DFT results

[rev-vdW-DF2//r2SCAN+rVV10] β-ZrF4(100), reaction Zr(NMe2)* + 3 F* → Zr vacancy + ZrF3(NMe2)(g) at a top Zr atom (originally bonded to 6 F), 1.54 nm² cell (remark: not checked against measurements): desorption energy (E_des) of the etch product = 3.01 eV
[HSE06-D3(BJ)//r2SCAN+rVV10] LaF3(0001), reaction La(Me2amd)3* → La vacancy + La(Me2amd)3(g) (Me2amd = N,N'-dimethylacetamidinate) at a top La atom (originally bonded to 9 F), 1.33 nm² cell (remark: not checked against measurements; a state may be metastable; crowded by its periodic images): desorption energy (E_des) of the etch product = 4.05 eV
[RPBE//r2SCAN+rVV10] fluorine-passivated α-Al2O3(0001) with 15.3 fluorine atoms per nm², reaction Al(NMe2)* + 2 F* → Al vacancy + AlF2(NMe2)(g) at a top Al atom (originally bonded to 3 O and 3 F), 1.37 nm² cell (remark: not checked against measurements): desorption energy (E_des) of the etch product = 0.59 eV
[HSE06-D3(BJ)//r2SCAN+rVV10] δ-ZnCl2(100) surface, reaction Zn(CO)2* + 2 Cl* → Zn vacancy + ZnCl2(CO)2(g) at a top Zn atom (originally bonded to 4 Cl), 1.82 nm² cell (remark: not checked against measurements; a state may be metastable): desorption energy (E_des) of the etch product = 2.01 eV
[HSE06-D3(BJ)//r2SCAN+rVV10] β-ZrF4(100), reaction Zr(C2H5)4* → Zr vacancy + Zr(C2H5)4(g) at a top Zr atom (originally bonded to 6 F), 1.54 nm² cell (remark: not checked against measurements): desorption energy (E_des) of the etch product = 0.82 eV
[ωB97M-V//r2SCAN+rVV10] amorphous-phase HfO2, θ(F) = 6.7 nm⁻², reaction Hf(OCH3)3* + F* → Hf vacancy + HfF(OCH3)3(g) at a top Hf atom (originally bonded to 5 F and 1 O), 1.19 nm² cell (remark: not checked against measurements; one patch of a glass that a learned potential made; the surface is metastable, as it has a lower form): desorption energy (E_des) of the etch product = 5.37 eV
[r2SCAN+rVV10] MgF2 (110), reaction MgI* + F* → Mg vacancy + MgFI(g) at a top Mg atom (originally bonded to 5 F), 1.58 nm² cell (remark: not checked against measurements): desorption energy (E_des) of the etch product = 5.37 eV
[r2SCAN+rVV10] rutile-structured SnO2(110) after surface fluorination to 9.3 F/nm², reaction SnCl3* + F* → Sn vacancy + SnFCl3(g) at a top Sn atom (originally bonded to 5 O and 1 F), 1.29 nm² cell (remark: not checked against measurements; a state may be metastable; sensitive to the slab's thickness): desorption energy (E_des) of the etch product = 2.58 eV
[HSE06-D3(BJ)//r2SCAN+rVV10] fluorinated bixbyite Y2O3(111) with 3.1 F/nm², reaction YCl* + 2 F* → Y vacancy + YF2Cl(g) at a top Y atom (originally bonded to 3 O and 3 F), 1.94 nm² cell (remark: not checked against measurements): desorption energy (E_des) of the etch product = 8.66 eV
[rev-vdW-DF2//r2SCAN+rVV10] NiCl2(10-14), reaction Ni(PMe3)2* + 2 Cl* → Ni vacancy + NiCl2(PMe3)2(g) at a top Ni atom (originally bonded to 5 Cl), 1.44 nm² cell (remark: not checked against measurements; another spin state is close in energy; its electronic state is in doubt): desorption energy (E_des) of the etch product = 1.79 eV
[r2SCAN+rVV10] fluorinated bixbyite In2O3(111) with 3.4 F/nm², reaction In(C2H5)* + 2 F* → In vacancy + InF2(C2H5)(g) at a top In atom (originally bonded to 3 O and 3 F), 1.78 nm² cell (remark: not checked against measurements; a state may be metastable): desorption energy (E_des) of the etch product = 5.02 eV
[rev-vdW-DF2//r2SCAN+rVV10] InF3 (01-12), reaction In(Me2amd)2* + F* → In vacancy + InF(Me2amd)2(g) (Me2amd = N,N'-dimethylacetamidinate) at a top In atom (originally bonded to 6 F), 1.17 nm² cell (remark: not checked against measurements; a state may be metastable): desorption energy (E_des) of the etch product = 3.44 eV
[ωB97M-V//r2SCAN+rVV10] fluorinated β-Ga2O3(010), with 11.6 F per nm², reaction Ga(hfac)3* → Ga vacancy + Ga(hfac)3(g) at a top Ga atom (originally bonded to 3 F and 2 O), 1.37 nm² cell (remark: not checked against measurements; a state may be metastable; crowded by its periodic images; the surface is metastable, as it has a lower form): desorption energy (E_des) of the etch product = 3.16 eV
[RPBE//r2SCAN+rVV10] SnF4 (001), reaction Sn(acac)* + 3 F* → Sn vacancy + SnF3(acac)(g) at a top Sn atom (originally bonded to 6 F), 1.65 nm² cell (remark: not checked against measurements): desorption energy (E_des) of the etch product = 1.14 eV
[ωB97M-V//r2SCAN+rVV10] YF3 (010), reaction Y(Me2amd)* + 2 F* → Y vacancy + YF2(Me2amd)(g) (Me2amd = N,N'-dimethylacetamidinate) at a top Y atom (originally bonded to 8 F), 1.66 nm² cell (remark: not checked against measurements): desorption energy (E_des) of the etch product = 5.97 eV
[RPBE//r2SCAN+rVV10] amorphous HfOF2, reaction HfBr* + 3 F* → Hf vacancy + HfF3Br(g) at a top Hf atom (originally bonded to 6 F), 1.39 nm² cell (remark: not checked against measurements; one site of one small amorphous model): desorption energy (E_des) of the etch product = 0.65 eV
[r2SCAN+rVV10] bare CuO(111), reaction Cu(acac)2* + 2 H* (on O) → Cu vacancy holding 2 H + Cu(acac)2(g) at a top Cu atom (originally bonded to 3 O), 1.39 nm² cell (remark: not checked against measurements; a state may be metastable; another spin state is close in energy; crowded by its periodic images; r2SCAN+rVV10 distorts this crystal's cell): desorption energy (E_des) of the etch product = 2.75 eV
[rev-vdW-DF2//r2SCAN+rVV10] GaF3(01-12) with a single GaF3 unit added, reaction Ga(CH3)* + 2 F* → GaF2(CH3)(g) at the added Ga atom (originally bonded to 6 F), 2.01 nm² cell (remark: not checked against measurements): desorption energy (E_des) of the etch product = 2.26 eV
[rev-vdW-DF2//r2SCAN+rVV10] HfF4(100), reaction Hf(acnac)* + 3 F* → Hf vacancy + HfF3(acnac)(g) (acnac = 4-iminopent-2-en-2-olate) at a top Hf atom (originally bonded to 6 F), 1.52 nm² cell (remark: not checked against measurements): desorption energy (E_des) of the etch product = 3.49 eV
[RPBE//r2SCAN+rVV10] amorphous AlF3 (a-AlF3), reaction Al(C2H5)3* → Al vacancy + Al(C2H5)3(g) at a top Al atom (originally bonded to 5 F), 1.39 nm² cell (remark: not checked against measurements; a state may be metastable; one site of one small amorphous model): desorption energy (E_des) of the etch product = -0.03 eV
[r2SCAN+rVV10] five-coordinate site of ScF3(100), reaction ScCl3* → Sc vacancy + ScCl3(g) at a top Sc atom (originally bonded to 5 F), 1.62 nm² cell (remark: not checked against measurements; a state may be metastable; the vacancy's form may be peculiar to r2SCAN+rVV10): desorption energy (E_des) of the etch product = 5.15 eV
[rev-vdW-DF2//r2SCAN+rVV10] adatom on Cu(111), reaction CuBr(PMe3)* → CuBr(PMe3)(g) at the added Cu atom (originally bonded to 3 Cu), 1.37 nm² cell (remark: not checked against measurements): desorption energy (E_des) of the etch product = 1.80 eV
[rev-vdW-DF2//r2SCAN+rVV10] MgCl2 (10-14), reaction Mg(acnac)* + Cl* → Mg vacancy + MgCl(acnac)(g) (acnac = 4-iminopent-2-en-2-olate) at a top Mg atom (originally bonded to 5 Cl), 1.56 nm² cell (remark: not checked against measurements): desorption energy (E_des) of the etch product = 2.55 eV
[HSE06-D3(BJ)//r2SCAN+rVV10] amorphous AlOF (a-AlOF), reaction Al(CH3)3* → Al vacancy + Al(CH3)3(g) at a top Al atom (originally bonded to 4 F and 2 O), in a rebuilt form of the surface, 1.39 nm² cell (remark: not checked against measurements; a state may be metastable; one site of one small amorphous model): desorption energy (E_des) of the etch product = 2.33 eV
[RPBE//r2SCAN+rVV10] fluorinated m-ZrO2(-111), F areal density 18.0 × 10¹⁴ cm⁻², reaction Zr(hfac)3* + F* → Zr vacancy + ZrF(hfac)3(g) at a top Zr atom (originally bonded to already come out onto the surface, 6.4 Å from its site, and has 6 F), in a rebuilt form of the surface, 1.33 nm² cell (remark: not checked against measurements; crowded by its periodic images; the surface has many rebuilt forms, and lower ones may exist; the surface is metastable, as it has a lower form): desorption energy (E_des) of the etch product = -0.78 eV
[r2SCAN+rVV10] BaF2 (111), reaction Ba(CH3)* + F* → Ba vacancy + BaF(CH3)(g) at a top Ba atom (originally bonded to 7 F), 1.48 nm² cell (remark: not checked against measurements): desorption energy (E_des) of the etch product = 5.72 eV
[rev-vdW-DF2//r2SCAN+rVV10] LaCl3 (10-10), reaction La(CO)* + 3 Cl* → La vacancy + LaCl3(CO)(g) at a top La atom (originally bonded to 8 Cl), 1.96 nm² cell (remark: not checked against measurements): desorption energy (E_des) of the etch product = 4.48 eV
[HSE06-D3(BJ)//r2SCAN+rVV10] LiF(100), reaction Li(NMe2)* → Li vacancy + Li(NMe2)(g) at a top Li atom (originally bonded to 5 F), 1.18 nm² cell (remark: not checked against measurements): desorption energy (E_des) of the etch product = 3.11 eV
[ωB97M-V//r2SCAN+rVV10] CuCl (110), reaction Cu(NH2)* → Cu vacancy + Cu(NH2)(g) at a top Cu atom (originally bonded to 3 Cl), 1.60 nm² cell (remark: not checked against measurements; the whole slab distorted, so it may not be the real surface): desorption energy (E_des) of the etch product = 3.64 eV
[RPBE//r2SCAN+rVV10] fluorinated wurtzite ZnO (10-10) surface with an F coverage of 11.9 nm⁻², reaction Zn(py)* + 2 F* → Zn vacancy + ZnF2(py)(g) (py = pyridine) at a top Zn atom (originally bonded to 4 F and 1 O), 1.34 nm² cell (remark: not checked against measurements; a state may be metastable; the surface is metastable, as it has a lower form): desorption energy (E_des) of the etch product = 0.41 eV
[r2SCAN+rVV10] CuCl2 (001), reaction CuH* + Cl* → Cu vacancy + CuHCl(g) at a top Cu atom (originally bonded to 4 Cl), 1.67 nm² cell (remark: not checked against measurements; a lower magnetic state may exist; a state may be metastable): desorption energy (E_des) of the etch product = 3.78 eV
[HSE06-D3(BJ)//r2SCAN+rVV10] CoCl2(10-14), reaction Co(TMEDA)* + 2 Cl* → Co vacancy + CoCl2(TMEDA)(g) (TMEDA = tetramethylethylenediamine) at a top Co atom (originally bonded to 5 Cl), 1.49 nm² cell (remark: not checked against measurements): desorption energy (E_des) of the etch product = 2.27 eV